Within AM05, a neutral missing Ge atom (site 2 of 7) in monoclinic Ge₇Si (Pm, no. 6) (32-atom cell) (remark: doubtful: the moment doesn't fit the electron count, so bands are partly filled on this k-mesh) is found to have a total spin moment m_s of the cell of 0.515 μ_B and a largest single-site spin moment (m_max) of 0.094 μ_B. Within GAM, a Pt dopant on an In site (site 2 of 2) in gamma-InSe (R3m, no. 160) (1 in 14) is found to have a total spin moment m_s of the cell of 1 μ_B and a largest single-site spin moment (m_max) of 0.385 μ_B. Li substituting for Mo (site 1 of 2) in α-NiMoO4 (C2/m) (1 in 4) was studied in DFT-PBEsol, where its total spin moment m_s of the cell equals 7 μ_B and its largest single-site spin moment (m_max) equals 1.490 μ_B. Within DFT-PBEsol, an In dopant on a Ge site in rhombohedral K₂MnGeF₆ (R3̄, no. 148) (1 in 4) is found to have a total spin moment m_s of the cell of 19 μ_B and a largest single-site spin moment (m_max) of 4.256 μ_B. Within DFT-PBEsol, a Lu dopant on a Ta site in wolframite-type GaTaO₄ (1 in 8) (remark: doubtful: two programs disagree under PBEsol) is found to have a total spin moment m_s of the cell of 2 μ_B. A neutral F interstitial in Cd2ZnS2Se (P3m1) (24-atom cell) was studied in DFT-r2SCAN (remark: doubtful: the moment doesn't fit the electron count, so bands are partly filled on this k-mesh), where its total spin moment m_s of the cell equals 0.556 μ_B and its largest single-site spin moment (m_max) equals 0.071 μ_B. A Sb dopant on a Pb site (site 1 of 2) in rhombohedral KNaPb₂Br₆ (R3, no. 146) (1 in 6) was studied in r²SCAN+rVV10, where its total spin moment m_s of the cell equals 1 μ_B and its largest single-site spin moment (m_max) equals 0.460 μ_B. Mg substituting for Li in LiBaOH (P4/nmm) (1 in 8) was studied in DFT-PBEsol (remark: doubtful), where its total spin moment m_s of the cell equals 0.358 μ_B and its largest single-site spin moment (m_max) equals 0.011 μ_B. A neutral P vacancy (site 6 of 7) in Ga4B3P7 (Cm) (42-atom cell) was studied in rMS-RPBEl, where its total spin moment m_s of the cell equals 1 μ_B and its largest single-site spin moment (m_max) equals 0.294 μ_B. A neutral Cu-on-Pb antisite defect in triclinic CuPbAsO₄ (P1̄, no. 2) (28-atom cell) was studied in vdW-DF-cx, where its total spin moment m_s of the cell equals 1 μ_B and its largest single-site spin moment (m_max) equals 0.390 μ_B. A Li dopant on a Ta site in cubic KTaO₃ (1 in 8) was studied in PBEsol+SOC, where its total spin moment m_s of the cell equals 3.994 μ_B, its largest single-site spin moment (m_max) equals 0.371 μ_B and its largest single-atom μ_orb (magnitude) equals 0.009 μ_B. Within DFT (LDA), triclinic K₃Cd₃OCl₈ (P1, no. 1) (far pair) is found to have a total spin moment m_s of the cell of 1.998 μ_B and a largest single-site spin moment (m_max) of 0.616 μ_B.